Relaxed structures from a DFT study of the etch step *Al + *OH + HCl(g) + H2O(g) → *Al-Cl + H2O(g) + H2O(g) (HCl turning OH into H2O, with H2O as the proton's relay) on AlN(0001), with OH on three in four of the top Al atoms and H2O on the rest

They can include metastable forms, forms that only their symmetry keeps from distorting, and reference structures, such as a clean host or a free molecule. Many lattices were held, and may come from another functional. Learned potentials proposed many of the starting structures, and made any amorphous part.

A slab (48 Al, 1 Cl, 27 H, 48 N and 13 O atoms), relaxed in r2SCAN+rVV10 with the first 57 atoms held:
137
Lattice="10.7517 0 0 -5.3759 9.3113 0 0 0 27.5" pbc="T T F"
H 1.787 0.009 6
H -0.886 1.552 6
H 1.787 3.095 6.001
H 7.163 3.113 6
H 4.49 4.656 6.001
H 1.787 6.216 6.001
H 7.163 6.198 6.001
H -0.886 7.76 6.001
H 1.787 9.302 6.001
N 7.169 0.002 7.023
N 4.48 1.552 7.023
N 9.854 1.552 7.022
N 1.793 3.105 7.023
N 7.169 3.102 7.023
N -0.896 4.656 7.023
N 4.478 4.656 7.023
N -3.583 6.209 7.023
N 1.793 6.206 7.023
N -0.898 7.76 7.023
N 4.48 7.759 7.023
N -3.583 9.31 7.023
Al 3.62 0.064 7.588
Al 0.896 1.552 7.617
Al 6.199 1.552 7.587
Al 3.621 3.04 7.587
Al -1.755 3.167 7.588
Al 0.823 4.656 7.587
Al 6.272 4.655 7.617
Al -1.755 6.144 7.587
Al 3.62 6.271 7.587
Al 0.896 7.76 7.617
Al 6.199 7.759 7.587
Al 3.621 9.248 7.588
N 3.584 0 9.482
N 8.96 0 9.482
N 0.896 1.552 9.482
N 6.272 1.552 9.482
N -1.792 3.104 9.482
N 3.584 3.104 9.482
N 0.896 4.656 9.482
N 6.272 4.656 9.482
N -1.792 6.207 9.482
N 3.584 6.207 9.482
N -4.48 7.759 9.482
N 0.896 7.759 9.482
Al 1.792 0 10.071
Al 7.168 0 10.071
Al -0.896 1.552 10.071
Al 4.48 1.552 10.071
Al 1.792 3.104 10.071
Al 7.168 3.104 10.071
Al -0.896 4.656 10.071
Al 4.48 4.656 10.071
Al -3.584 6.207 10.071
Al 1.792 6.207 10.071
Al -0.896 7.759 10.071
Al 4.48 7.759 10.071
N -0.895 1.555 11.947
N 7.164 3.103 11.946
N 4.487 4.66 11.946
N 4.489 7.761 11.946
N 1.786 9.303 11.94
N 1.789 0 11.958
N 4.478 1.553 11.952
N 1.788 3.1 11.956
N -0.893 4.665 11.958
N 1.794 6.197 11.951
N 7.166 6.203 11.956
N -0.897 7.763 11.955
Al 3.579 9.305 12.54
Al 3.581 0.007 12.576
Al 0.893 1.549 12.569
Al 6.271 1.547 12.565
Al -1.797 3.113 12.551
Al 3.589 3.11 12.559
Al 0.895 4.65 12.583
Al 6.273 4.65 12.578
Al -1.798 6.213 12.577
Al 3.593 6.214 12.561
Al 0.9 7.748 12.551
Al -4.477 7.754 12.585
N 8.948 0.004 14.407
N 6.279 1.532 14.441
N -1.793 3.117 14.42
N 3.589 3.123 14.428
N 3.597 6.233 14.433
N 0.907 7.728 14.418
N 3.58 0.011 14.464
N 0.875 1.553 14.455
N 0.903 4.638 14.495
N 6.276 4.635 14.453
N -1.798 6.226 14.465
N -4.473 7.751 14.476
Al 9.825 1.56 14.963
Al 1.818 3.08 15.033
Al 1.817 6.202 15.036
Al -0.878 7.769 15.003
Al 1.792 9.293 15.03
Al 4.496 1.57 15.076
Al 7.168 3.084 15.062
Al -0.907 4.661 15.073
Al 4.49 4.671 15.051
Al 7.156 6.185 15.094
Al 4.481 7.79 15.07
Al -3.592 9.309 15.083
O 1.66 0.265 16.808
O 9.58 1.542 16.79
O 4.451 1.71 16.811
O 2.046 2.74 16.824
O 7.279 2.896 16.811
O -0.969 4.683 16.82
O 4.344 4.836 16.797
O 7.064 5.936 16.822
O 2.099 6.103 16.818
O -0.52 7.865 16.766
O 4.368 8.161 16.796
O 1.669 9.144 16.787
H 1.774 1.738 16.99
H 8.721 2.011 17.047
H 3.026 2.672 17.048
H 3.001 5.676 17.019
H 0.337 8.413 16.963
H 9.602 0.59 17.092
H -1.809 5.061 17.127
H 5.157 5.126 17.237
H 2.374 8.612 17.186
H 5.281 1.925 17.255
H 7.265 3.726 17.303
H 5.023 7.789 17.397
H -3.342 6.537 17.52
H -3.275 9.073 17.523
H 1.44 5.973 17.649
H -1.174 7.872 17.562
H -0.064 5.135 18.085
O 0.572 5.617 18.689
Cl -2.362 7.691 18.933
H 0.041 6.325 19.082

A slab (48 Al, 1 Cl, 27 H, 48 N and 13 O atoms), relaxed in r2SCAN+rVV10 with the first 57 atoms held:
137
Lattice="10.7517 0 0 -5.3759 9.3113 0 0 0 27.5" pbc="T T F"
H 1.787 0.009 6
H -0.886 1.552 6
H 1.787 3.095 6.001
H 7.163 3.113 6
H 4.49 4.656 6.001
H 1.787 6.216 6.001
H 7.163 6.198 6.001
H -0.886 7.76 6.001
H 1.787 9.302 6.001
N 7.169 0.002 7.023
N 4.48 1.552 7.023
N 9.854 1.552 7.022
N 1.793 3.105 7.023
N 7.169 3.102 7.023
N -0.896 4.656 7.023
N 4.478 4.656 7.023
N -3.583 6.209 7.023
N 1.793 6.206 7.023
N -0.898 7.76 7.023
N 4.48 7.759 7.023
N -3.583 9.31 7.023
Al 3.62 0.064 7.588
Al 0.896 1.552 7.617
Al 6.199 1.552 7.587
Al 3.621 3.04 7.587
Al -1.755 3.167 7.588
Al 0.823 4.656 7.587
Al 6.272 4.655 7.617
Al -1.755 6.144 7.587
Al 3.62 6.271 7.587
Al 0.896 7.76 7.617
Al 6.199 7.759 7.587
Al 3.621 9.248 7.588
N 3.584 0 9.482
N 8.96 0 9.482
N 0.896 1.552 9.482
N 6.272 1.552 9.482
N -1.792 3.104 9.482
N 3.584 3.104 9.482
N 0.896 4.656 9.482
N 6.272 4.656 9.482
N -1.792 6.207 9.482
N 3.584 6.207 9.482
N -4.48 7.759 9.482
N 0.896 7.759 9.482
Al 1.792 0 10.071
Al 7.168 0 10.071
Al -0.896 1.552 10.071
Al 4.48 1.552 10.071
Al 1.792 3.104 10.071
Al 7.168 3.104 10.071
Al -0.896 4.656 10.071
Al 4.48 4.656 10.071
Al -3.584 6.207 10.071
Al 1.792 6.207 10.071
Al -0.896 7.759 10.071
Al 4.48 7.759 10.071
N -0.888 1.552 11.948
N 1.79 3.091 11.937
N 7.156 3.104 11.943
N 1.804 6.221 11.927
N 4.49 7.77 11.939
N 1.781 9.31 11.943
N 1.793 0.011 11.962
N 4.471 1.556 11.969
N 4.482 4.649 11.955
N -0.894 4.658 11.953
N -3.578 6.199 11.965
N -0.906 7.749 11.97
Al 8.952 0.002 12.546
Al 8.949 3.099 12.532
Al 0.923 4.655 12.515
Al 3.6 6.217 12.537
Al 0.897 7.754 12.548
Al 3.581 0.003 12.584
Al 0.898 1.564 12.599
Al 6.267 1.551 12.571
Al 3.56 3.109 12.605
Al 6.27 4.649 12.583
Al -1.792 6.19 12.603
Al -4.474 7.763 12.562
N 8.934 0.011 14.415
N 8.934 3.093 14.393
N 0.963 4.687 14.35
N 3.617 6.241 14.403
N 0.896 7.734 14.421
N -4.471 7.762 14.432
N 6.275 1.54 14.453
N 0.875 1.561 14.496
N 3.528 3.121 14.493
N 6.274 4.641 14.468
N -1.786 9.297 14.485
N -1.776 6.153 14.553
Al 9.826 1.567 15.012
Al -0.804 4.558 14.986
Al 4.474 4.663 15.037
Al 1.834 6.199 14.961
Al -0.879 7.738 15.026
Al 4.486 7.794 15.022
Al 1.775 9.289 15.045
Al 4.483 1.575 15.063
Al 7.171 3.092 15.061
Al 7.135 6.208 15.103
Al -3.598 9.307 15.068
Al 1.68 3.136 15.247
O 0.012 3.734 16.357
O 2.151 6.014 16.745
O 1.676 0.164 16.816
O 9.527 1.342 16.837
O 4.562 1.67 16.816
O 7.334 2.901 16.811
O 4.38 4.881 16.794
O 6.853 6.393 16.821
O -0.624 7.776 16.839
O 4.384 8.091 16.773
O 1.608 9.074 16.804
H 3.137 5.675 16.89
H 9.586 0.336 17.024
O 2.268 2.615 16.98
H 1.93 1.657 17.127
H 8.635 1.73 17.076
H 3.288 2.429 17.06
H 0.246 8.281 17.063
H 5.401 1.958 17.203
H -0.373 3.478 17.201
H 5.174 5.302 17.164
H 2.298 8.518 17.195
H 5.117 7.701 17.27
H 7.563 3.644 17.387
H -3.399 8.759 17.384
H 1.673 5.578 17.548
H -3.25 6.067 17.472
H -0.865 7.038 17.475
H 1.633 3.904 18.497
Cl -1.559 5.402 18.452
O 1.431 4.797 18.823
H 0.462 4.839 18.951

A slab (48 Al, 1 Cl, 27 H, 48 N and 13 O atoms), relaxed in r2SCAN+rVV10 with the first 57 atoms held:
137
Lattice="10.7517 0 0 -5.3759 9.3113 0 0 0 27.5" pbc="T T F"
H 1.787 0.009 6
H -0.886 1.552 6
H 1.787 3.095 6.001
H 7.163 3.113 6
H 4.49 4.656 6.001
H 1.787 6.216 6.001
H 7.163 6.198 6.001
H -0.886 7.76 6.001
H 1.787 9.302 6.001
N 7.169 0.002 7.023
N 4.48 1.552 7.023
N 9.854 1.552 7.022
N 1.793 3.105 7.023
N 7.169 3.102 7.023
N -0.896 4.656 7.023
N 4.478 4.656 7.023
N -3.583 6.209 7.023
N 1.793 6.206 7.023
N -0.898 7.76 7.023
N 4.48 7.759 7.023
N -3.583 9.31 7.023
Al 3.62 0.064 7.588
Al 0.896 1.552 7.617
Al 6.199 1.552 7.587
Al 3.621 3.04 7.587
Al -1.755 3.167 7.588
Al 0.823 4.656 7.587
Al 6.272 4.655 7.617
Al -1.755 6.144 7.587
Al 3.62 6.271 7.587
Al 0.896 7.76 7.617
Al 6.199 7.759 7.587
Al 3.621 9.248 7.588
N 3.584 0 9.482
N 8.96 0 9.482
N 0.896 1.552 9.482
N 6.272 1.552 9.482
N -1.792 3.104 9.482
N 3.584 3.104 9.482
N 0.896 4.656 9.482
N 6.272 4.656 9.482
N -1.792 6.207 9.482
N 3.584 6.207 9.482
N -4.48 7.759 9.482
N 0.896 7.759 9.482
Al 1.792 0 10.071
Al 7.168 0 10.071
Al -0.896 1.552 10.071
Al 4.48 1.552 10.071
Al 1.792 3.104 10.071
Al 7.168 3.104 10.071
Al -0.896 4.656 10.071
Al 4.48 4.656 10.071
Al -3.584 6.207 10.071
Al 1.792 6.207 10.071
Al -0.896 7.759 10.071
Al 4.48 7.759 10.071
N -0.888 1.552 11.948
N 1.79 3.091 11.937
N 7.156 3.104 11.943
N 1.804 6.221 11.927
N 4.49 7.77 11.939
N 1.781 9.31 11.943
N 1.793 0.011 11.961
N 4.471 1.556 11.969
N 4.482 4.649 11.956
N -0.894 4.658 11.954
N -3.577 6.198 11.966
N -0.905 7.749 11.971
Al 8.953 0.003 12.545
Al 8.949 3.099 12.534
Al 0.922 4.655 12.516
Al 3.6 6.217 12.537
Al 0.897 7.754 12.548
Al 3.581 0.003 12.584
Al 0.899 1.563 12.598
Al 6.266 1.552 12.571
Al 3.559 3.109 12.606
Al 6.27 4.649 12.584
Al -1.792 6.189 12.604
Al -4.473 7.762 12.561
N 8.934 0.011 14.414
N 8.933 3.094 14.395
N 0.962 4.689 14.351
N 3.617 6.241 14.402
N 0.897 7.734 14.421
N -4.471 7.761 14.431
N 6.274 1.54 14.453
N 0.876 1.559 14.494
N 3.527 3.121 14.494
N 6.274 4.641 14.47
N -1.786 9.297 14.485
N -1.776 6.153 14.556
Al 9.827 1.568 15.012
Al -0.804 4.557 14.991
Al 4.473 4.663 15.036
Al 1.835 6.199 14.961
Al -0.878 7.739 15.025
Al 4.487 7.795 15.019
Al 1.776 9.29 15.044
Al 4.483 1.575 15.064
Al 7.171 3.091 15.061
Al 7.134 6.209 15.104
Al -3.598 9.306 15.066
Al 1.678 3.134 15.251
O 0.025 3.712 16.348
O 2.152 6.013 16.745
O 1.678 0.159 16.816
O 9.53 1.337 16.838
O 4.567 1.668 16.817
O 7.332 2.896 16.811
O 4.376 4.88 16.793
O 6.844 6.402 16.821
O -0.625 7.782 16.838
O 4.387 8.091 16.77
O 1.61 9.075 16.804
H 3.14 5.669 16.888
H 9.591 0.328 17.02
O 2.274 2.608 16.982
H 1.937 1.649 17.128
H 8.636 1.72 17.075
H 3.294 2.424 17.062
H 0.248 8.283 17.061
H 5.408 1.958 17.199
H -0.353 3.447 17.192
H 5.168 5.307 17.161
H 2.3 8.517 17.192
H 5.126 7.703 17.261
H 7.577 3.636 17.383
H -3.395 8.75 17.377
H 1.675 5.574 17.545
H -3.262 6.064 17.469
H -0.858 7.034 17.464
Cl -1.555 5.373 18.403
H 1.656 3.892 18.485
O 1.441 4.779 18.819
H 0.471 4.806 18.943

A slab (48 Al, 1 Cl, 27 H, 48 N and 13 O atoms), relaxed in r2SCAN+rVV10 with the first 57 atoms held:
137
Lattice="10.7517 0 0 -5.3759 9.3113 0 0 0 27.5" pbc="T T F"
H 1.787 0.009 6
H -0.886 1.552 6
H 1.787 3.095 6.001
H 7.163 3.113 6
H 4.49 4.656 6.001
H 1.787 6.216 6.001
H 7.163 6.198 6.001
H -0.886 7.76 6.001
H 1.787 9.302 6.001
N 7.169 0.002 7.023
N 4.48 1.552 7.023
N 9.854 1.552 7.022
N 1.793 3.105 7.023
N 7.169 3.102 7.023
N -0.896 4.656 7.023
N 4.478 4.656 7.023
N -3.583 6.209 7.023
N 1.793 6.206 7.023
N -0.898 7.76 7.023
N 4.48 7.759 7.023
N -3.583 9.31 7.023
Al 3.62 0.064 7.588
Al 0.896 1.552 7.617
Al 6.199 1.552 7.587
Al 3.621 3.04 7.587
Al -1.755 3.167 7.588
Al 0.823 4.656 7.587
Al 6.272 4.655 7.617
Al -1.755 6.144 7.587
Al 3.62 6.271 7.587
Al 0.896 7.76 7.617
Al 6.199 7.759 7.587
Al 3.621 9.248 7.588
N 3.584 0 9.482
N 8.96 0 9.482
N 0.896 1.552 9.482
N 6.272 1.552 9.482
N -1.792 3.104 9.482
N 3.584 3.104 9.482
N 0.896 4.656 9.482
N 6.272 4.656 9.482
N -1.792 6.207 9.482
N 3.584 6.207 9.482
N -4.48 7.759 9.482
N 0.896 7.759 9.482
Al 1.792 0 10.071
Al 7.168 0 10.071
Al -0.896 1.552 10.071
Al 4.48 1.552 10.071
Al 1.792 3.104 10.071
Al 7.168 3.104 10.071
Al -0.896 4.656 10.071
Al 4.48 4.656 10.071
Al -3.584 6.207 10.071
Al 1.792 6.207 10.071
Al -0.896 7.759 10.071
Al 4.48 7.759 10.071
N 1.796 0.002 11.944
N -0.892 1.563 11.944
N 1.782 3.1 11.946
N 7.16 3.105 11.945
N 1.795 6.206 11.939
N 4.485 7.775 11.943
N 1.791 9.307 11.945
N 4.472 1.557 11.959
N -0.895 4.657 11.96
N 4.483 4.653 11.952
N -3.575 6.195 11.962
N -0.9 7.748 11.969
Al 3.594 6.219 12.53
Al -4.473 7.758 12.547
Al 0.903 7.752 12.544
Al 3.581 0.003 12.565
Al 8.966 0.023 12.569
Al 6.27 1.55 12.554
Al 0.894 1.55 12.575
Al 3.56 3.11 12.584
Al 8.953 3.106 12.566
Al 6.271 4.649 12.579
Al 0.899 4.651 12.569
Al -1.788 6.184 12.613
N 8.965 0.049 14.444
N 0.903 1.514 14.435
N 6.271 1.53 14.429
N 8.915 3.115 14.429
N 0.926 4.681 14.444
N 3.606 6.241 14.397
N 0.909 7.738 14.42
N -4.473 7.75 14.416
N 3.54 3.119 14.467
N 6.265 4.643 14.467
N -1.784 9.306 14.459
N -1.779 6.171 14.553
Al 4.489 1.571 15.03
Al 7.153 3.08 15.043
Al 4.465 4.666 15.017
Al 1.831 6.201 14.968
Al -0.877 7.759 14.993
Al 4.487 7.802 14.996
Al -3.594 9.294 15.027
Al 1.799 9.302 15.018
Al -0.862 1.643 15.141
Al 7.133 6.211 15.085
Al 1.713 3.067 15.193
Al -0.841 4.553 15.161
O 0.019 3.169 16.197
O 1.663 0.169 16.782
O 4.603 1.687 16.79
O 7.183 2.848 16.797
O 4.335 4.88 16.786
O 2.157 6.054 16.771
O 6.8 6.412 16.817
O -0.635 7.968 16.81
O 4.397 7.988 16.766
O 1.614 9.08 16.796
O 9.458 1.166 16.947
H 3.16 5.669 16.888
H 9.573 0.138 17.037
H 3.389 2.394 17.024
O 2.35 2.604 16.956
H 0.296 8.454 16.977
H 1.997 1.653 17.102
H 5.443 2.056 17.116
H -0.108 3.042 17.14
H 5.127 5.311 17.149
H 8.531 1.423 17.155
H 5.164 7.601 17.215
H 2.245 8.437 17.156
H -3.445 8.75 17.347
H 7.521 3.555 17.358
H -3.297 6.04 17.421
H -0.736 7.158 17.353
H 1.685 5.575 17.52
Cl -1.316 5.172 17.586
H 1.848 3.762 18.335
O 1.537 4.571 18.791
H 0.583 4.469 18.906

A slab (48 Al, 1 Cl, 27 H, 48 N and 13 O atoms), relaxed in r2SCAN+rVV10 with the first 57 atoms held:
137
Lattice="10.7517 0 0 -5.3759 9.3113 0 0 0 27.5" pbc="T T F"
H 1.787 0.009 6
H -0.886 1.552 6
H 1.787 3.095 6.001
H 7.163 3.113 6
H 4.49 4.656 6.001
H 1.787 6.216 6.001
H 7.163 6.198 6.001
H -0.886 7.76 6.001
H 1.787 9.302 6.001
N 7.169 0.002 7.023
N 4.48 1.552 7.023
N 9.854 1.552 7.022
N 1.793 3.105 7.023
N 7.169 3.102 7.023
N -0.896 4.656 7.023
N 4.478 4.656 7.023
N -3.583 6.209 7.023
N 1.793 6.206 7.023
N -0.898 7.76 7.023
N 4.48 7.759 7.023
N -3.583 9.31 7.023
Al 3.62 0.064 7.588
Al 0.896 1.552 7.617
Al 6.199 1.552 7.587
Al 3.621 3.04 7.587
Al -1.755 3.167 7.588
Al 0.823 4.656 7.587
Al 6.272 4.655 7.617
Al -1.755 6.144 7.587
Al 3.62 6.271 7.587
Al 0.896 7.76 7.617
Al 6.199 7.759 7.587
Al 3.621 9.248 7.588
N 3.584 0 9.482
N 8.96 0 9.482
N 0.896 1.552 9.482
N 6.272 1.552 9.482
N -1.792 3.104 9.482
N 3.584 3.104 9.482
N 0.896 4.656 9.482
N 6.272 4.656 9.482
N -1.792 6.207 9.482
N 3.584 6.207 9.482
N -4.48 7.759 9.482
N 0.896 7.759 9.482
Al 1.792 0 10.071
Al 7.168 0 10.071
Al -0.896 1.552 10.071
Al 4.48 1.552 10.071
Al 1.792 3.104 10.071
Al 7.168 3.104 10.071
Al -0.896 4.656 10.071
Al 4.48 4.656 10.071
Al -3.584 6.207 10.071
Al 1.792 6.207 10.071
Al -0.896 7.759 10.071
Al 4.48 7.759 10.071
N 1.779 0.012 11.947
N 9.85 1.557 11.95
N 7.168 6.198 11.939
N -0.897 7.765 11.948
N 4.48 7.753 11.945
N 4.487 1.553 11.952
N 1.797 3.101 11.958
N 7.167 3.109 11.954
N -0.884 4.649 11.952
N 4.481 4.655 11.953
N 1.787 6.212 11.957
N 1.79 9.307 11.955
Al 3.574 0.011 12.545
Al -1.79 6.198 12.54
Al 6.274 7.75 12.539
Al 0.88 1.564 12.572
Al 6.278 1.557 12.574
Al -1.794 3.11 12.582
Al 3.594 3.101 12.581
Al 0.905 4.653 12.585
Al 6.269 4.656 12.579
Al 3.583 6.205 12.573
Al 0.89 7.759 12.568
Al 3.591 9.307 12.554
N 3.546 0.009 14.423
N -1.78 6.2 14.402
N -4.467 7.746 14.405
N 3.591 9.292 14.426
N 6.292 1.548 14.463
N 0.857 1.563 14.456
N -1.795 3.123 14.469
N 3.611 3.086 14.462
N 0.926 4.649 14.477
N 6.27 4.666 14.453
N 3.578 6.21 14.453
N 0.866 7.768 14.461
Al 1.752 0.001 14.972
Al -3.569 6.205 15.041
Al 4.499 7.745 15.039
Al -0.938 7.759 14.972
Al 1.803 9.303 14.999
Al 4.491 1.522 15.077
Al 9.811 1.551 15.078
Al 1.816 3.079 15.067
Al 7.161 3.126 15.093
Al -0.883 4.667 15.069
Al 4.483 4.661 15.083
Al 1.797 6.216 15.078
O 4.505 1.103 16.786
O 9.474 1.36 16.788
O 1.907 2.805 16.809
O 6.979 3.255 16.83
O -0.866 4.788 16.823
O 4.386 4.761 16.822
O -3.385 6.379 16.794
O 1.717 6.526 16.808
O -1.239 7.783 16.786
O 4.745 7.837 16.803
O 1.99 9.083 16.819
O -3.925 9.198 16.779
H -2.128 7.28 16.987
H 1.947 8.079 17.037
H -4.833 8.616 16.965
H 8.24 0.18 17.091
H -0.292 5.499 17.149
H -1.224 8.733 17.095
H 1.467 0.749 17.232
H 2.683 3.206 17.231
H -3.181 5.538 17.229
H 4.84 6.966 17.22
H 5.159 1.534 17.347
H 5.107 4.337 17.306
H 7.624 2.781 17.364
H -0.897 1.86 17.53
H 2.128 5.97 17.488
H 0.767 2.901 17.962
H -0.486 3.744 18.057
O 0.019 3.079 18.601
H 0.941 4.057 19.339
Cl 1.913 4.957 19.7

A slab (48 Al, 1 Cl, 27 H, 48 N and 13 O atoms), relaxed in r2SCAN+rVV10 with the first 57 atoms held:
137
Lattice="10.7517 0 0 -5.3759 9.3113 0 0 0 27.5" pbc="T T F"
H 1.787 0.009 6
H -0.886 1.552 6
H 1.787 3.095 6.001
H 7.163 3.113 6
H 4.49 4.656 6.001
H 1.787 6.216 6.001
H 7.163 6.198 6.001
H -0.886 7.76 6.001
H 1.787 9.302 6.001
N 7.169 0.002 7.023
N 4.48 1.552 7.023
N 9.854 1.552 7.022
N 1.793 3.105 7.023
N 7.169 3.102 7.023
N -0.896 4.656 7.023
N 4.478 4.656 7.023
N -3.583 6.209 7.023
N 1.793 6.206 7.023
N -0.898 7.76 7.023
N 4.48 7.759 7.023
N -3.583 9.31 7.023
Al 3.62 0.064 7.588
Al 0.896 1.552 7.617
Al 6.199 1.552 7.587
Al 3.621 3.04 7.587
Al -1.755 3.167 7.588
Al 0.823 4.656 7.587
Al 6.272 4.655 7.617
Al -1.755 6.144 7.587
Al 3.62 6.271 7.587
Al 0.896 7.76 7.617
Al 6.199 7.759 7.587
Al 3.621 9.248 7.588
N 3.584 0 9.482
N 8.96 0 9.482
N 0.896 1.552 9.482
N 6.272 1.552 9.482
N -1.792 3.104 9.482
N 3.584 3.104 9.482
N 0.896 4.656 9.482
N 6.272 4.656 9.482
N -1.792 6.207 9.482
N 3.584 6.207 9.482
N -4.48 7.759 9.482
N 0.896 7.759 9.482
Al 1.792 0 10.071
Al 7.168 0 10.071
Al -0.896 1.552 10.071
Al 4.48 1.552 10.071
Al 1.792 3.104 10.071
Al 7.168 3.104 10.071
Al -0.896 4.656 10.071
Al 4.48 4.656 10.071
Al -3.584 6.207 10.071
Al 1.792 6.207 10.071
Al -0.896 7.759 10.071
Al 4.48 7.759 10.071
N 1.78 0.005 11.946
N 9.849 1.557 11.942
N 7.167 6.193 11.948
N -0.896 7.765 11.949
N 4.484 7.756 11.946
N 4.481 1.556 11.951
N 1.798 3.104 11.956
N 7.161 3.112 11.955
N -0.883 4.652 11.951
N 4.484 4.655 11.958
N 1.788 6.21 11.957
N 1.793 9.304 11.951
Al 3.574 0.01 12.542
Al -1.789 6.199 12.548
Al 0.881 1.563 12.557
Al 6.276 1.551 12.558
Al -1.796 3.111 12.567
Al 3.591 3.105 12.587
Al 0.905 4.652 12.588
Al 6.265 4.657 12.603
Al 3.586 6.208 12.569
Al 6.276 7.746 12.552
Al 0.893 7.759 12.567
Al 3.593 9.309 12.556
N 3.55 0.01 14.421
N 6.284 1.533 14.434
N 0.861 1.559 14.425
N -1.802 3.122 14.439
N -1.772 6.203 14.413
N 3.585 6.219 14.438
N -4.46 7.742 14.427
N 3.596 9.303 14.431
N 3.603 3.093 14.477
N 0.927 4.648 14.488
N 6.264 4.663 14.505
N 0.873 7.769 14.458
Al 1.755 0.006 14.96
Al -0.925 7.763 14.973
Al 1.812 9.305 15.002
Al 4.492 1.529 15.057
Al 9.824 1.566 15.059
Al 1.802 3.067 15.085
Al 7.165 3.094 15.067
Al -0.881 4.655 15.064
Al 4.459 4.672 15.112
Al -3.552 6.214 15.081
Al 1.803 6.222 15.065
Al 4.499 7.753 15.052
O 1.53 0.049 16.794
O 4.552 1.157 16.783
O 9.57 1.451 16.791
O 1.746 2.691 16.805
O 7.029 2.949 16.813
O -1.023 4.689 16.8
O 4.174 4.838 16.828
O -3.247 6.331 16.827
O 1.838 6.493 16.813
O -1.083 7.941 16.801
O 4.714 7.878 16.801
O 1.984 9.035 16.822
H -2.527 5.684 17.03
H 1.967 8.006 17.007
H -4.699 8.866 17.04
H -1.028 8.949 17.02
H 1.513 1.018 17.072
H -1.942 7.534 17.099
H 8.205 0.109 17.158
H 7.816 2.57 17.235
H 2.566 5.994 17.223
H 5.284 1.56 17.27
H 4.755 7.03 17.261
H -0.858 2.16 17.362
H 2.425 3.093 17.36
H -0.288 4.941 17.367
H 4.776 4.619 17.558
H 6.552 3.975 17.94
H 6.638 5.46 18.286
O 6.305 4.622 18.665
H 7.574 3.96 19.506
Cl 8.636 3.241 19.894

A slab (48 Al, 1 Cl, 27 H, 48 N and 13 O atoms), relaxed in r2SCAN+rVV10 with the first 57 atoms held:
137
Lattice="10.7517 0 0 -5.3759 9.3113 0 0 0 27.5" pbc="T T F"
H 1.787 0.009 6
H -0.886 1.552 6
H 1.787 3.095 6.001
H 7.163 3.113 6
H 4.49 4.656 6.001
H 1.787 6.216 6.001
H 7.163 6.198 6.001
H -0.886 7.76 6.001
H 1.787 9.302 6.001
N 7.169 0.002 7.023
N 4.48 1.552 7.023
N 9.854 1.552 7.022
N 1.793 3.105 7.023
N 7.169 3.102 7.023
N -0.896 4.656 7.023
N 4.478 4.656 7.023
N -3.583 6.209 7.023
N 1.793 6.206 7.023
N -0.898 7.76 7.023
N 4.48 7.759 7.023
N -3.583 9.31 7.023
Al 3.62 0.064 7.588
Al 0.896 1.552 7.617
Al 6.199 1.552 7.587
Al 3.621 3.04 7.587
Al -1.755 3.167 7.588
Al 0.823 4.656 7.587
Al 6.272 4.655 7.617
Al -1.755 6.144 7.587
Al 3.62 6.271 7.587
Al 0.896 7.76 7.617
Al 6.199 7.759 7.587
Al 3.621 9.248 7.588
N 3.584 0 9.482
N 8.96 0 9.482
N 0.896 1.552 9.482
N 6.272 1.552 9.482
N -1.792 3.104 9.482
N 3.584 3.104 9.482
N 0.896 4.656 9.482
N 6.272 4.656 9.482
N -1.792 6.207 9.482
N 3.584 6.207 9.482
N -4.48 7.759 9.482
N 0.896 7.759 9.482
Al 1.792 0 10.071
Al 7.168 0 10.071
Al -0.896 1.552 10.071
Al 4.48 1.552 10.071
Al 1.792 3.104 10.071
Al 7.168 3.104 10.071
Al -0.896 4.656 10.071
Al 4.48 4.656 10.071
Al -3.584 6.207 10.071
Al 1.792 6.207 10.071
Al -0.896 7.759 10.071
Al 4.48 7.759 10.071
N 1.781 0.012 11.944
N -0.895 1.552 11.948
N 4.482 1.554 11.949
N 7.169 3.108 11.949
N -3.58 6.206 11.943
N -0.896 7.764 11.948
N 4.483 7.75 11.948
N 1.795 3.109 11.962
N -0.89 4.646 11.956
N 4.486 4.654 11.953
N 1.781 6.209 11.958
N 1.792 9.306 11.953
Al 3.572 0.008 12.55
Al 3.593 9.307 12.546
Al 0.89 1.564 12.578
Al 6.274 1.557 12.559
Al 3.591 3.102 12.577
Al 8.958 3.099 12.582
Al 0.893 4.656 12.599
Al 6.28 4.659 12.573
Al -1.787 6.199 12.551
Al 3.576 6.2 12.558
Al -4.471 7.759 12.551
Al 0.889 7.76 12.57
N 3.552 0.008 14.419
N 6.283 1.546 14.436
N 6.289 4.671 14.446
N -1.774 6.204 14.416
N 3.57 6.199 14.436
N -4.47 7.762 14.426
N 3.596 9.281 14.426
N 0.881 1.578 14.452
N 3.612 3.097 14.466
N 8.952 3.086 14.464
N 0.899 4.661 14.505
N 0.873 7.775 14.461
Al 7.179 0.004 14.987
Al 4.5 4.663 15.038
Al 4.498 7.731 14.978
Al -0.929 7.764 14.987
Al 1.764 0.016 15.05
Al 4.49 1.522 15.053
Al 9.844 1.54 15.076
Al 1.812 3.099 15.074
Al 7.16 3.106 15.081
Al -0.916 4.65 15.099
Al -3.556 6.222 15.057
Al 1.785 6.225 15.092
O 4.543 1.203 16.787
O 9.701 1.326 16.826
O 1.925 3.018 16.836
O 6.918 3.014 16.812
O -1.212 4.764 16.802
O 4.486 4.876 16.8
O -3.388 6.403 16.8
O 1.838 6.628 16.799
O 4.707 7.438 16.811
O -1.144 7.928 16.812
O 2.005 9.14 16.809
O -3.818 9.3 16.798
H 4.611 6.416 16.983
H 1.995 8.119 17.024
H -1.095 8.916 17.039
H 8.221 0.284 17.096
H -2.76 5.725 17.125
H -2.037 7.544 17.058
H 5.601 7.696 17.129
H 1.937 0.762 17.238
H -0.266 0.855 17.153
H 5.301 1.599 17.243
H 2.754 3.366 17.199
H 5.231 4.432 17.237
H 7.669 3.293 17.348
H -0.715 4.348 17.524
H 2.078 6.07 17.553
H 0.888 3.186 17.999
O 0.306 3.509 18.761
H -0.112 2.736 19.156
H 1.371 4.426 19.46
Cl 2.401 5.251 19.742
